Calculated properties

Within HSE06 on r²SCAN geometries, the metal atom (of those within 4 Å) whose 1s level changes most at interstitial H (charge +1) in a-InGaZnO (In:Ga:Zn = 2:3:1) (remark: such values missed their lab check; a learned potential made the glass; some sites include a lasting rearrangement of the glass) is found to have a ⁷¹Ga nuclear quadrupole coupling constant C_Q (mean absolute value, 20 sites with Ga in that position) of 18.5 MHz, a minimum absolute ⁷¹Ga quadrupolar coupling constant C_Q among 20 sites where that atom is Ga of 5.0 MHz, a magnitude of the strongest ⁷¹Ga NMR quadrupolar coupling C_Q among 20 such Ga sites of 36.0 MHz, a 1σ site-to-site scatter of the unsigned ⁷¹Ga quadrupole coupling C_Q (e²qQ/h) for 20 sites where the atom in question is Ga of 7.0 MHz, a mean magnitude of the ⁷¹Ga quadrupole coupling constant C_Q over the 16 sites bonded to 4 O of 20.0 MHz and a mean magnitude of the ⁷¹Ga quadrupole coupling constant C_Q over the 3 sites bonded to 5 O of 9.9 MHz.
The band of the symmetric Rh-C stretch of CH3 bonded to two Rh (one mode per cell) at the reacting site after the step AlMe3 → AlMe2* + Me* on clean (111) surface of rhodium (1.0 nm² cell) was studied in PBEsol (remark: not checked against measurements; the product may have lower forms), where its IR intensity per cell with the field normal to the surface equals 0.1 km/mol.
Within LAK on r²SCAN geometries, an O atom (bonded to 3 In and 1 Ga; 3.08 Å from the defect) at interstitial H (charge -1; as H on metal; nearest metals Ga at 1.6 Å, Ga at 1.9 Å, Ga at 2.6 Å, Ga at 2.9 Å and Ga at 3.0 Å) in non-crystalline In-Ga oxide of metal composition In:Ga = 1:5 (remark: such values missed their lab check; a learned potential made the glass; usually not the lowest form at this charge) is found to have a nuclear quadrupole coupling constant C_Q of ¹⁷O of -2.89 MHz.
Within r2SCAN, an O atom (bonded to 3 Ga and 1 Zn; to 2 Ga and 1 Zn without the defect; 2.92 Å from the defect) at an O vacancy (charge +2; the missing O was bonded to 3 Ga; nearest metals Ga at 2.4 Å, Ga at 2.8 Å, Ga at 2.9 Å, Ga at 3.2 Å and Ga at 3.3 Å) in amorphous In-Ga-Zn oxide (In:Ga:Zn = 1:4:1) (remark: not checked against measurements; a learned potential made the glass; includes a lasting rearrangement of the glass; without the cell's charged background, about 0.2 eV higher per unit of positive charge; with the core hole its sign may differ) is found to have an initial-state chemical shift of the O 1s binding energy from its mean in the defect-free film of 0.05 eV and an initial-state ΔBE(O 1s) vs. the same atom without the defect of 0.58 eV.
Within a mean-field microkinetic model on optB88-vdW//rev-vdW-DF2 (worse than guessing on published processes), thermal ALD of NiSi on Ni/Si-terminated NiSi(111) from Ni(iPr-amd)2, then SiH4, then H2 (doses: 10 Pa for 2 s then 100 Pa for 10 s then 100 Pa for 10 s, with 5 s purges, iPr-amd: N,N'-diisopropylacetamidinate) (remark: this model missed its lab check; growth from the precursor alone may be false; the precursor already loosens a ligand as it lands; the model has no sink for the precursor's carbon, so any that stays limits growth; no growth of NiSi, with solid SiC favoured; that may be false, as this functional puts deposition too far uphill) is found to have a net areal density of Ni atoms added per cycle at 100 °C of 0.0093 atoms/nm², a net areal density of Si atoms added per cycle at 100 °C of 0.045 atoms/nm², a net areal density of Ni atoms added per cycle at 300 °C of 0.031 atoms/nm² and a net areal density of Si atoms added per cycle at 300 °C of 0.062 atoms/nm².
The reaction CH3* + H* → CH4(g) (recombinative desorption) at two top atoms that face each other across a trough (Si-CH3 and Ge-H) on otherwise saturated H/Si(110) surface (1.25 nm² cell) was studied in RPBE//r²SCAN+rVV10 (remark: r2SCAN+rVV10 missed its lab check on barriers), where its E$_a$ from the initial state of the path equals 2.49 eV and its reverse energy barrier from the product state before desorption equals 1.22 eV.
Within G0W0@ωB97X-D3(BJ)//ωB97X-D3(BJ), gaseous PBr (name: phosphorus monobromide) (remark: not checked against measurements) is found to have an E$_B$ of occupied level 7 (numbered from the HOMO, degenerate levels grouped) of 19.1 eV and an E$_B$ of occupied level 8 (numbered from the HOMO, degenerate levels grouped) of 25.2 eV.
Within a mean-field microkinetic model on r²SCAN+rVV10//rev-vdW-DF2 (worse than guessing on published processes), thermal ALD Co on Co(0001) substrates, precursor dicarbonyl(cyclopentadienyl)cobalt with O$_2$ as first and NH$_3$ as second coreactant (doses: 10 Pa for 2 s then 100 Pa for 10 s then 100 Pa for 10 s, with 5 s purges) (remark: this model missed its lab check; the model has no sink for the precursor's carbon, so any that stays limits growth; near this end, a gap in growth may be false, as a full layer can jam in the model) is found to have an ALD window start temperature (temperature scan 50 to 400 °C) of 300 °C.
one Re atom on free-standing monolayer 1T-PtS2 with two S vacancies, one in each face and as close as they can be (at the transition state for passing through) was studied in r²SCAN+rVV10, where its E$_{def}$ of the sheet equals 2.27 eV.
the reactant complex of the gas-phase protolysis MoH2(EtCp)2 + HCOOH → MoH2(EtCp)(HCOO) + EtCpH (singlet; EtCpH: 1-ethylcyclopentadiene) was studied in ωB97M-V//ωB97X-D3(BJ) (remark: not checked against measurements), where its enthalpy relative to the separated reactants at 298 K equals -41.3 kJ mol⁻¹.
Within optB88-vdW//rev-vdW-DF2, Ru/Si-terminated CsCl-type RuSi(110) precovered with 7.2 Cl per nm², with SiH$_3$Cl adsorbed (0.97 nm² cell) (remark: the same calculation in rev-vdW-DF2 missed its lab check on clean surfaces; the layer rearranges into a higher form than its reference, and a lower one may exist) is found to have a ΔE$_{ads}$ (negative for stable adsorption) of -0.74 eV.
Within harmonic transition-state theory on rev-vdW-DF2, the reaction Si2H6* + F* → SiH3SiH2* + HF* on Si-terminated PtSi(011) (axes b < a < c) precovered with 5.1 F per nm² (1.58 nm² cell) (remark: this method missed its lab check on clean surfaces' barriers; it may split as it lands; the surface itself rearranges; only an estimate, as no saddle converged) is found to have a common logarithm of the rate constant of the forward reaction in s⁻¹ per site, at 200 °C and unit coverages of -5.8, a common logarithm of the rate constant of the forward reaction in s⁻¹ per site, at 300 °C and unit coverages of -2.8 and a common logarithm of the rate constant of the forward reaction in s⁻¹ per site, at 400 °C and unit coverages of -0.7.